DFT results

| Crystal | Space group | System | Functional | Remark | Result |
|---|---|---|---|---|---|
| lanthanum orthotantalate | I4_1/a, No. 88 | (101) facet, t_film = 14.6 Å | vdW-DF-C09 | - | ionization potential 5.18 eV |
| KNaCdSnS4 | C2, No. 5 | - | TASK | - | median energy of the optical transitions 7.644 eV |
| Fe4Co3Ni | Pmmm, No. 47 | - | optB88-vdW | - | density of states within about 0.4 eV of the Fermi level 1.047 states/eV per atom; spin polarisation near the Fermi level -69.41 %; largest spin moment on one atom 2.657 μB |
| A15 niobium stannide | Pm-3n, No. 223 | arsenic replacing niobium, 1-in-24 replacement | MS-B86bl | doubtful: it includes the strain energy of another functional's geometry | substitution energy 0.02 eV |
| Nb3Ni2 | I4/mmm, No. 139 | - | DFT (PBEsol) | - | lowest optical phonon at the zone centre (negative if imaginary) 110.1 cm⁻¹ |
| Mg3Zn4CdS2Se2Te4 | P1, No. 1 | - | MACE-MPA-0+D3(BJ) (machine-learned potential) | - | transverse speed of sound in a polycrystal 1.979 km/s; elastic Debye temperature 221.5 K |
| KRuO3 | R-3m | - | DFT (PBEsol) | - | density of states within about 0.4 eV of the Fermi level 0.365 states/eV per atom |
| V4Rh | C2/m, No. 12 | - | SevenNet-l3i5 (machine-learned potential) | without LO-TO splitting | highest zone-center phonon 261 cm-1 |
| Ni6Ge2Si | P-62m, No. 189 | (10-10) facet, t_film = 11.1 Å | HSE06 hybrid DFT | - | calculated band gap 0.00 eV |
| AgAlSeSO8 | Cm, No. 8 | - | r2SCAN meta-GGA | doubtful: the cell and its end members may not have kept one structure | energy of mixing from AgAlSe2O8 and AgAlS2O8 in the C2/m structure 7.951 meV/atom |
| BeZn2SeTe2 | P3m1 | (11-20) surface, 8.2 Å film | BEEF-vdW | doubtful: it includes the strain energy of another functional's geometry | surface energy 0.29 J/m2 |
| IrCoGe2 | Fm-3m, No. 225 | (110) facet, t_film = 6.3 Å | HSE06 hybrid DFT | - | magnetic moment 0.42 μB/atom |
| RhPt2 | - | film with its surfaces parallel to the (001) planes, ca. 12 Å thick, outermost platinum exchanged for iridium | r2SCAN meta-GGA | - | work function 5.49 eV |
| K2PdF3Cl | Amm2, No. 38 | neutral chlorine on the palladium site, 28-atom cell, chemical potentials of the pure elements | HSE06 hybrid DFT | doubtful: it includes the strain energy of another functional's geometry | formation energy 4.35 eV |
| Ga3AlPSb3 | P3m1, No. 156 | (11-20) facet, t_film = 10.5 Å | BEEF-vdW | - | calculated smallest direct gap 1.073 eV |
| Sr2Ca2Mg | I4/mmm, No. 139 | (100) facet, t_film = 6.2 Å | DFT (PBEsol) | - | work function 2.91 eV |
| CrB-type yttrium monosilicide | - | lanthanum replacing yttrium, 1-in-16 replacement | DFT (PBEsol) | - | density of states within about 0.4 eV of the Fermi level 0.564 states/eV per atom |
| CaB2SnO6 | R-3, No. 148 | neutral calcium vacancy, 40-atom cell, chemical potentials of the pure elements | DFT (PBEsol) | - | formation energy 11.08 eV |
| ordered Mg0.5Cd0.5Te | C2/m, No. 12 | neutral cadmium on the tellurium site (next to 2 Cd and 4 Mg), 48-atom cell, chemical potentials of the pure elements | DFT (PBEsol) | - | formation energy 1.19 eV |
| Y7Pd2S2 | - | film with its surfaces parallel to the (010) planes, thickness: approx. 15 Å, indexing: ordered cell, substitution: Bi for outermost Y | HSE06 hybrid DFT | - | density of states within about 0.2 eV of the Fermi level 0.692 states/eV per atom |
| Mg2TiPd9 | P4/mmm | neutral Pd vacancy (site 2 of 4), 48-atom cell | TM | - | density of states within about 0.4 eV of the Fermi level 0.818 states/eV per atom |
| NbMo3 | P4/mmm, No. 123 | titanium replacing niobium, 1-in-8 replacement | r2SCAN meta-GGA | - | lattice constant a 4.498 Å; lattice constant c 3.179 Å; mean distance from the doped site to its 8 nearest neighbours 2.751 Å; change in volume per atom -0.422 % |
| BaAu2GeTe4 | I222, No. 23 | (010) facet, t_film = 4.0 Å | r2SCAN meta-GGA | - | electron affinity 3.79 eV |
| Ni7Ge4 | P-6m2, No. 187 | - | r2SCAN meta-GGA | - | density of states within about 0.4 eV of the Fermi level 0.525 states/eV per atom |
| CoAl2S4 | I4_1/amd, No. 141 | arsenic replacing sulfur, 1-in-16 replacement | r2SCAN+rVV10 | not the ground state; doubtful: the moment doesn't fit the electron count, so bands are partly filled on this k-mesh | net spin moment of the cell 11.64 μB; largest spin moment on one atom 2.422 μB |
| In3GaPSb3 | R3m, No. 160 | - | r2SCAN meta-GGA | - | formation energy -0.23 eV/atom |
| PtAuCu6 | P4/mmm, No. 123 | nickel replacing platinum, 1-in-4 replacement | r2SCAN meta-GGA | - | density of states within about 0.4 eV of the Fermi level 0.287 states/eV per atom |
| Y3Cu4Si2 | C2/m | neutral Y vacancy (site 1 of 2), 27-atom cell, from the pure elements | PET-OMat-S (machine-learned potential) | - | formation energy 3.69 eV |
| CaNi2P4 | Fddd, No. 70 | (100) facet, t_film = 6.4 Å | HSE06 hybrid DFT | doubtful: it includes the strain energy of another functional's geometry | surface energy 0.89 J/m2 |
| fluorite-type AuIn2 | - | mercury replacing indium, 1-in-16 replacement | r2SCAN meta-GGA | - | substitution energy 0.50 eV |
| YAgTeSe | P2/m, No. 10 | - | DFT (PBEsol) | doubtful: the gap is so narrow that the bands may be inverted | hole mass (harmonic mean over directions) 0.157 m_e |
| FeWO4Cl | P4/nmm, No. 129 | isolated sheet, 1-layer slab | HSE06 hybrid DFT | not the ground state | magnetic moment 0.71 μB/atom |